- VMoSi3C5 (P3m1), on the lattice of TaMoSi3C5: WC density of states within about 0.2 eV of the Fermi energy 0.310 states/eV per atom
- InAg$_{2}$CuLa$_{4}$ (R$\bar{3}$m, #166): PBEsol density of states within about 0.2 eV of the Fermi energy 1.010 states/eV per atom
- TiZr$_{2}$Ge$_{6}$ (C222, #21): PBEsol density of states within about 0.2 eV of the Fermi energy 0.441 states/eV per atom, polycrystalline shear modulus in the Voigt-Reuss-Hill approximation 91.69 GPa, isotropic Young's modulus in the Voigt–Reuss–Hill (VRH) scheme 220.9 GPa, ν (Hill average) 0.205, longitudinal wave speed c$_{L}$ in a polycrystal 5.841 km/s, speed of sound (shear waves, polycrystal) 3.559 km/s
- NiFe$_{3}$ (Immm, #71): revTPSS density of states within about 0.2 eV of the Fermi energy 0.922 states/eV per atom, average electron speed at the Fermi level 2.835 10⁵ m/s, spin polarisation near the Fermi level -61.12 %, maximum atom-resolved spin moment 2.624 μ_B
- Ga$_{4}$Zn$_{3}$PtSr$_{2}$ (P$\bar{4}$m2, #115): PBEsol density of states within about 0.2 eV of the Fermi energy 0.441 states/eV per atom
- NiRu$_{4}$Co$_{5}$ (P3m1, #156): r2SCAN density of states within about 0.2 eV of the Fermi energy 0.933 states/eV per atom, spin polarisation near the Fermi level -14.22 %, maximum atom-resolved spin moment 1.956 μ_B
- CoCr$_{4}$Ta$_{5}$ (P4/mmm, #123): OFR2 density of states within about 0.2 eV of the Fermi energy 0.770 states/eV per atom
- GaRu$_{4}$ (I4/m, #87): PBEsol density of states within about 0.2 eV of the Fermi energy 1.212 states/eV per atom
- CrTa$_{2}$HfC$_{4}$ (C2/m, #12): r2SCAN+rVV10 density of states within about 0.2 eV of the Fermi energy 0.171 states/eV per atom, spin polarisation near the Fermi level -44.81 %, maximum atom-resolved spin moment 2.400 μ_B
- Bi2O2Te (I4/mmm), +2.4% biaxial strain in the (100) plane: PBEsol density of states within about 0.2 eV of the Fermi energy 0.065 states/eV per atom, E(ε) − E(0) 7.753 meV atom⁻¹, avg. in-plane stress (+ = tension) 2.737 GPa
- InNi$_{2}$ (Cmcm, #63): r2SCAN density of states within about 0.2 eV of the Fermi energy 0.688 states/eV per atom
- NiVLa$_{2}$O$_{6}$ (R$\bar{3}$, #148), (0001) plane strained biaxially by -0.5%: PBEsol (remark: not the ground state) density of states within about 0.2 eV of the Fermi energy 0.584 states/eV per atom, spin polarisation near the Fermi level 44.43 %, maximum atom-resolved spin moment 1.357 μ_B, E(ε) − E(0) 0.660 meV atom⁻¹, avg. in-plane stress (+ = tension) -1.496 GPa
- Mg2AgO6Br (R3), on the lattice of Mg2AgO6I: SCAN density of states within about 0.2 eV of the Fermi energy 0.885 states/eV per atom
- Ga$_{2}$Zr$_{2}$Fe (P4/mbm, #127): PBEsol density of states within about 0.2 eV of the Fermi energy 0.684 states/eV per atom, spin polarisation near the Fermi level -15.60 %, maximum atom-resolved spin moment 1.776 μ_B
- PbGe$_{3}$ (P3m1, #156): r2SCAN density of states within about 0.2 eV of the Fermi energy 0.306 states/eV per atom
- ZnRu$_{4}$Ni$_{2}$Hf (Amm2, #38), ε$_{biax}$ = -2.25% in the (001) plane, all other strains zero: HSEsol density of states within about 0.2 eV of the Fermi energy 0.600 states/eV per atom, E(ε) − E(0) 24.45 meV atom⁻¹, avg. in-plane stress (+ = tension) -14.09 GPa
- AgZrGe (P4/nmm, #129): PBEsol density of states within about 0.2 eV of the Fermi energy 0.379 states/eV per atom
- HgCoTi$_{4}$ (P4/mmm, #123): PBEsol density of states within about 0.2 eV of the Fermi energy 0.727 states/eV per atom, spin polarisation near the Fermi level -2.86 %, maximum atom-resolved spin moment 0.449 μ_B, MAE (positive for easy axis) 0.001 meV atom⁻¹, K$_{MCA}$ (> 0 for an easy axis) 0.008 MJ/m³, orbital part of the moment on the most strongly magnetic element 0.016 μ_B
- In$_{2}$AsP (P4/mmm, #123), applied [001]–[110] shear of +1.5%: PBEsol+SOC density of states within about 0.2 eV of the Fermi energy 0.581 states/eV per atom
- SnAsO4 (I-4m2): r2SCAN density of states within about 0.2 eV of the Fermi energy 0.132 states/eV per atom
- Ni3Co (P63/mmc), +2.4% biaxial strain in the (0001) plane: r2SCAN density of states within about 0.2 eV of the Fermi energy 1.300 states/eV per atom, spin polarisation near the Fermi level -78.11 %, maximum atom-resolved spin moment 2.087 μ_B, E(ε) − E(0) 15.28 meV atom⁻¹, avg. in-plane stress (+ = tension) 9.317 GPa; vs expt.: unstrained Ni3Co (Fm-3m): ordered moment 1.9 μB (for Co, neutron diffraction)
- Al$_{5}$Pt$_{2}$Ti (I4/mmm, #139): HSE06 density of states within about 0.2 eV of the Fermi energy 0.263 states/eV per atom
- NiAg$_{8}$ (I4/mmm, #139), (001) plane strained biaxially by +1.5%: LDA density of states within about 0.2 eV of the Fermi energy 0.340 states/eV per atom
- NbMo3 (P21/m): r2SCAN density of states within about 0.2 eV of the Fermi energy 0.647 states/eV per atom
- Zr4W (I4/m): r2SCAN density of states within about 0.2 eV of the Fermi energy 1.166 states/eV per atom
- Al$_{3}$Ti$_{2}$Hf$_{2}$ (P6/mmm, #191), +3% [1$\bar{1}$00] uniaxial strain, lateral dimensions fixed: LAK density of states within about 0.2 eV of the Fermi energy 0.407 states/eV per atom
- TaCa$_{3}$O$_{6}$ (C2/m, #12), (100) plane strained biaxially by +3%: MS-PBEl density of states within about 0.2 eV of the Fermi energy 0.873 states/eV per atom
- Al$_{2}$V$_{3}$C$_{2}$N$_{3}$ (R3m, #160), at the lattice parameters of V$_{3}$Cr$_{2}$C$_{2}$N$_{3}$: r2SCAN density of states within about 0.2 eV of the Fermi energy 0.399 states/eV per atom
- Nb3Ni4 (I4/mmm): PBEsol density of states within about 0.2 eV of the Fermi energy 0.703 states/eV per atom
- SnAlCuSc (Pmmm, #47): revTPSS density of states within about 0.2 eV of the Fermi energy 0.318 states/eV per atom, average electron speed at the Fermi level 7.445 10⁵ m/s
- Zn$_{2}$Pt$_{2}$Sc (P4/mmm, #123), at the lattice parameters of LaPt$_{2}$Zn$_{2}$: HSE06 density of states within about 0.2 eV of the Fermi energy 0.403 states/eV per atom
- Mg4Pt3Zn (P4/mmm): r2SCAN-L density of states within about 0.2 eV of the Fermi energy 0.283 states/eV per atom